r2SCAN run on amorphous In-Ga oxide (In:Ga = 2:1), In atom (bonded to 5 O; 3.62 Å from the defect) at an O vacancy holding two H (charge 0; as two H on metals; the missing O was bonded to 2 In and 1 Ga; nearest metals Ga at 1.9 Å, In at 2.0 Å, In at 2.1 Å, In at 3.4 Å and In at 3.8 Å) (remark: not checked against measurements; a learned potential made the glass; the structure isn't a minimum in HSE06; includes a lasting rearrangement of the glass; with the core hole its sign may differ) finished: initial-state In 1s binding-energy shift (relative to its element's mean in the defect-free film) = -0.08 eV, initial-state In 1s binding-energy shift (relative to the same atom without the defect) = -0.17 eV
r2SCAN run on amorphous In-Zn oxide (In:Zn = 2:1), In atom (bonded to 6 O; 2.61 Å from the defect) at an O vacancy holding two H (charge +2; as one H on metal and a hydroxyl; the missing O was bonded to 4 In; nearest metals In at 1.9 Å, In at 2.0 Å, In at 2.4 Å, In at 2.6 Å and In at 3.3 Å) (remark: not checked against measurements; a learned potential made the glass; includes a lasting rearrangement of the glass; without the cell's charged background, about 0.2 eV higher per unit of positive charge; with the core hole its sign may differ) finished: initial-state In 1s binding-energy shift (relative to its element's mean in the defect-free film) = 0.22 eV, initial-state In 1s binding-energy shift (relative to the same atom without the defect) = 0.28 eV
r2SCAN run on amorphous In-Ga-Zn oxide (In:Ga:Zn = 3:2:1), In atom (bonded to 5 O; to 6 O without the defect; 2.60 Å from the defect) at interstitial H (charge -1; as a hydroxyl; nearest metals Ga at 2.4 Å, Ga at 2.5 Å, In at 2.6 Å, In at 2.9 Å and Ga at 3.3 Å) (remark: not checked against measurements; a learned potential made the glass; metals trap two of the electrons, and in HSE06 such forms are almost never as stable as charge +1; without the cell's charged background, about 0.2 eV higher per unit of positive charge; with the core hole its sign may differ) finished: initial-state In 1s binding-energy shift (relative to its element's mean in the defect-free film) = 0.19 eV, initial-state In 1s binding-energy shift (relative to the same atom without the defect) = 0.22 eV
r2SCAN run on amorphous ternary oxide containing indium and zinc in a mole ratio of 5 to 1, In atom (bonded to 6 O; 2.65 Å from the defect) (the higher in shift of 2 such) at interstitial H (charge -1; as a hydroxyl; nearest metals Zn at 2.4 Å, In at 2.6 Å, In at 2.6 Å, In at 2.7 Å and In at 2.9 Å) (remark: not checked against measurements; a learned potential made the glass; metals trap two of the electrons, and in HSE06 such forms are almost never as stable as charge +1; includes a lasting rearrangement of the glass; without the cell's charged background, about 0.2 eV higher per unit of positive charge; with the core hole its sign may differ) finished: initial-state In 1s binding-energy shift (relative to its element's mean in the defect-free film) = -0.33 eV, initial-state In 1s binding-energy shift (relative to the same atom without the defect) = 0.04 eV
r2SCAN run on amorphous ternary oxide containing indium and gallium in a mole ratio of 3 to 1, In atom (neighbours O at 2.05, 2.08, 2.11, 2.12 and 2.24 Å; nearest metal Ga at 3.15 Å), defect-free quenched configuration #7 (remark: not checked against measurements; a learned potential made the glass) finished: initial-state In 1s binding-energy shift (relative to its element's mean in the defect-free film) = -0.20 eV
r2SCAN run on amorphous In-Ga-Zn oxide (In:Ga:Zn = 2:1:3), In atom (bonded to 6 O; 3.73 Å from the defect) at interstitial H (charge +1; as a hydroxyl; nearest metals Ga at 2.4 Å, In at 2.5 Å, Zn at 2.6 Å, Zn at 2.7 Å and In at 3.2 Å) (remark: not checked against measurements; a learned potential made the glass; includes a lasting rearrangement of the glass; without the cell's charged background, about 0.2 eV higher per unit of positive charge; with the core hole its sign may differ) finished: initial-state In 1s binding-energy shift (relative to its element's mean in the defect-free film) = -0.22 eV, initial-state In 1s binding-energy shift (relative to the same atom without the defect) = 0.00 eV